DFT results

Task: estimate the ωB97M-V//ωB97X-D3(BJ) result for the gas-phase dissociative ionization e⁻ + MnCpF → MnF⁺ + Cp + 2 e⁻ (remark: not checked against measurements).
Answer: thermochemical threshold energy at 0 K 11.27 eV